r2SCAN+D4 gives hexagonal Ge2Sb2Te5 in P-3m1 a barrier to sliding of 1.99 meV/Å² and a barrier to sliding, at the harder gap if there are two of 1.99 meV/Å².

r²SCAN gives the (0001) In₂Zr₆P₃S₆ surface in R3̄ (slab: large) an adsorption energy of H by r2SCAN of 0.85 eV.

r²SCAN gives the (0001) Zr₁₃Hg₆N₈ surface in P3̄m1 (remark: on (0001), next to Hg) an energy of H2O's fragments side by side in r2SCAN of 0.46 eV.

RPBE predicts that the (313) Pd₆PtAu₂Cd₉ surface in Cmmm has an adsorption energy of H by RPBE of -0.13 eV, an adsorption energy of S by RPBE of -0.68 eV and an adsorption energy of H less that of S by RPBE of 0.54 eV.

band alignment (HSE06, as a correction to r2SCAN+rVV10) predicts that the (011) surface of lithium metaantimonate (LiSbO₃) in Pnna (against: InP) (remark: from the mean of two faces 1.9 eV apart; about 0.9 eV more on a face of like energy) has a barrier for holes from InP by HSE06 at the most stable face of 2.35 eV.

r²SCAN predicts that Ac₃V₂N₆ in I4/mmm has a net moment of 0.0 μB/atom.

r²SCAN predicts that Cu2MoO4 in Fddd has a net moment of 0.0 μB/atom.

HSE gives Sr2BiI in C2/c a calculated least direct gap of 1.51 eV and a calculated band gap with spin-orbit coupling of 1.11 eV.

r²SCAN predicts that the (001) Sc₄AlN₃ surface in Pmmn has a work function of 2.7 eV.

GGA-PBEsol gives Zr₁₂BC₆N₅ in P3̄m1 an energy of formation of -1.3 eV/atom.

r²SCAN predicts that YSi₃ in P6̄m2 has a net moment of 0.0 μB/atom.

GGA-PBEsol gives the (110) Ta₃Re₂ surface in I4/mmm a work function of 4.7 eV.

r²SCAN predicts that Zr3CuS in Cmcm has a net moment of 0.0 μB/atom.

GGA-PBEsol gives ScHf₃C₄ in Pm3̄m an energy of formation of -0.8 eV/atom.

r2SCAN+rVV10 gives BaIr₂As₂ in I4/mmm an energy of formation of -0.7 eV/atom.

r2SCAN+rVV10 predicts that Ba₂LaCu₄ in R3̄m has an energy of formation of -0.1 eV/atom.